First-principles data

According to DFT (r2SCAN), the V_Ti–He complex in titanium monosilicide (Pnma, #62) (He next to 7 Si and 6 Ti) (remark: not checked against measurements) has an E_b of interstitial He to the vacancy (no ZPE, E_b > 0 for attraction) of 2.84 eV and a vacancy trapping energy of interstitial helium with zero-point correction (positive when trapping is favorable) of 2.84 eV.
According to r²SCAN+rVV10 on rescaled r²SCAN geometries, the V_C–He complex in Ti₂AlC (P6₃/mmc, #194) (He next to 3 Ti) (remark: not checked against measurements) has an E_b of interstitial He to the vacancy (no ZPE, E_b > 0 for attraction) of 0.19 eV and an E_b(He–vacancy) for interstitial He (positive = bound, incl. r²SCAN ZPE) of 0.17 eV.
According to RPBE on rescaled r²SCAN geometries, the V_Ru–He complex in ruthenium(IV) oxide (P4₂/mnm, #136) (He next to 6 O) (remark: not checked against measurements; run without spin, though r2SCAN would give the crystal moments) has an E_b of interstitial He to the vacancy (no ZPE, E_b > 0 for attraction) of 1.56 eV and an E_b(He–vacancy) for interstitial He (positive = bound, incl. r²SCAN ZPE) of 1.60 eV.
According to DFT (r2SCAN), the V_Si–He complex in trinickel silicide (Pm3̄m, #221) (He next to 12 Ni) (remark: not checked against measurements) has an E_b of interstitial He to the vacancy (no ZPE, E_b > 0 for attraction) of 3.52 eV and a vacancy trapping energy of interstitial helium with zero-point correction (positive when trapping is favorable) of 3.55 eV.
At the RPBE on rescaled r²SCAN geometries level, He trapped at a vacancy of Ru in Ru2Al3 (I4/mmm) (He next to 9 Al and 5 Ru) (remark: not checked against measurements) shows an E_b of interstitial He to the vacancy (no ZPE, E_b > 0 for attraction) of 2.72 eV and an E_b(He–vacancy) for interstitial He (positive = bound, incl. r²SCAN ZPE) of 2.74 eV.
According to PBEsol on rescaled r²SCAN geometries, the V_N–He complex in tantalum nitride (P6̄2m, #189) (He next to 3 Ta and 1 N) (remark: not checked against measurements) has an E_b of interstitial He to the vacancy (no ZPE, E_b > 0 for attraction) of 1.09 eV and an E_b(He–vacancy) for interstitial He (positive = bound, incl. r²SCAN ZPE) of 1.15 eV.
At the DFT (r2SCAN) level, He trapped at a vacancy of Al in TiAl3 (I4/mmm) (the lowest of the inequivalent Al sites, He next to 4 Ti and 8 Al) (remark: not checked against measurements) shows an E_b of interstitial He to the vacancy (no ZPE, E_b > 0 for attraction) of 2.57 eV and a vacancy trapping energy of interstitial helium with zero-point correction (positive when trapping is favorable) of 2.62 eV.